First-principles data

Ga₅NiLu₃ [P-62m, #189], uniaxially strained by +0.5% along [0001] by PBE → lattice constant a 6.781 Å, lattice constant c 4.196 Å, density 9.264 g/cm³, mean distance to the nearest neighbour 2.685 Å, shortest distance from Lu to its first shell of neighbours 2.768 Å, longest distance from Lu to its first shell of neighbours 3.558 Å